First-principles data

[MACE-MPA-0 (machine-learned potential)] MgCu2Al3 in P4/mmm (remark: doubtful: it relaxed to a cell whose proportions differ from the given one's by over 8%): VRH shear modulus G = 21.63 GPa, Young's modulus (Voigt–Reuss–Hill average) = 59.61 GPa, elastic constant C11 = 95.09 GPa, elastic constant C12 = 67.25 GPa, elastic constant C13 = 77.13 GPa, elastic constant C33 = 107.4 GPa
[PET-OMat-S+D3(BJ) (machine-learned potential)] ordered CaTe0.25Se0.75 in R-3m: VRH shear modulus G = 32.38 GPa, Young's modulus (Voigt–Reuss–Hill average) = 79.49 GPa, elastic constant C11 = 88.66 GPa, elastic constant C12 = 24.37 GPa, elastic constant C13 = 32.48 GPa, elastic constant C33 = 81.34 GPa
[SevenNet-0 (machine-learned potential)] La3GdY4Bi4 in C2/m: VRH shear modulus G = 19.27 GPa, Young's modulus (Voigt–Reuss–Hill average) = 51.77 GPa, maximum zone-centre phonon frequency ω_max of the modelled cell = 123.1 cm-1, E_mix (ref. LaYBi and GdYBi, both I4/mmm) = 5.921 meV atom⁻¹, Poisson's ratio (Hill) = 0.344, polycrystalline longitudinal sound velocity = 3.204 km/s
[MACE-MPA-0 (machine-learned potential)] ZrGeO4 in Cmmm: VRH shear modulus G = 96.34 GPa, Young's modulus (Voigt–Reuss–Hill average) = 248.4 GPa, Poisson's ratio (Hill) = 0.289, polycrystalline longitudinal sound velocity = 7.707 km/s, shear sound speed (polycrystalline) = 4.198 km/s, θD from elastic constants = 617.0 K
[EAM (force field)] W8Pd in I4/mmm: VRH shear modulus G = 137.7 GPa, Young's modulus (Voigt–Reuss–Hill average) = 354.9 GPa, elastic constant C11 = 439.7 GPa, elastic constant C12 = 203.5 GPa, elastic constant C13 = 192.7 GPa, elastic constant C33 = 462.0 GPa
[MACE-MPA-0 (machine-learned potential)] Ti6PdSn2 in P-62m: VRH shear modulus G = 39.75 GPa, Young's modulus (Voigt–Reuss–Hill average) = 107.9 GPa, elastic constant C11 = 172.6 GPa, elastic constant C12 = 111.8 GPa, elastic constant C13 = 106.8 GPa, elastic constant C33 = 148.7 GPa
[PET-OMat-S (machine-learned potential)] HfZr5AuSn in Pmm2: VRH shear modulus G = 60.38 GPa, Young's modulus (Voigt–Reuss–Hill average) = 153.0 GPa, maximum zone-centre phonon frequency ω_max of the modelled cell = 247.7 cm-1, E_mix (ref. Zr6AuSn and Hf6AuSn, both Pm-3) = 1.633 meV atom⁻¹, Poisson's ratio (Hill) = 0.267, polycrystalline longitudinal sound velocity = 4.553 km/s
[PET-MAD-S 1.6 (machine-learned potential)] ZnY3N in Pm-3m: VRH shear modulus G = 53.48 GPa, Young's modulus (Voigt–Reuss–Hill average) = 130.2 GPa, elastic constant C11 = 151.5 GPa, elastic constant C12 = 39.58 GPa, elastic constant C44 = 51.87 GPa, Poisson's ratio (Hill) = 0.218
[SevenNet-l3i5 (machine-learned potential)] KBa2SbO5 in Immm: VRH shear modulus G = 30.18 GPa, Young's modulus (Voigt–Reuss–Hill average) = 79.09 GPa, Poisson's ratio (Hill) = 0.310, polycrystalline longitudinal sound velocity = 4.599 km/s, shear sound speed (polycrystalline) = 2.412 km/s, θD from elastic constants = 304.6 K
[LDA] ordered InAs0.8Sb0.2 in R3m: VRH shear modulus G = 25.47 GPa, Young's modulus (Voigt–Reuss–Hill average) = 66.36 GPa, elastic constant C11 = 94.35 GPa, elastic constant C12 = 40.01 GPa, elastic constant C13 = 33.33 GPa, elastic constant C33 = 102.3 GPa
[PET-OMAD-S (machine-learned potential)] WPt3Cu2 in P4/mmm: VRH shear modulus G = 87.20 GPa, Young's modulus (Voigt–Reuss–Hill average) = 231.1 GPa, elastic constant C11 = 356.5 GPa, elastic constant C12 = 140.9 GPa, elastic constant C13 = 184.2 GPa, elastic constant C33 = 262.8 GPa
[PET-OMAD-S (machine-learned potential)] CaSO4 in I41/amd: VRH shear modulus G = 33.07 GPa, Young's modulus (Voigt–Reuss–Hill average) = 86.58 GPa, elastic constant C11 = 135.8 GPa, elastic constant C12 = 14.69 GPa, elastic constant C13 = 49.57 GPa, elastic constant C33 = 215.6 GPa [observed: CaSO4 (anhydrite, Cmcm): shear modulus = 33.6 GPa (isotropic polycrystal average), Young's modulus = 79 GPa]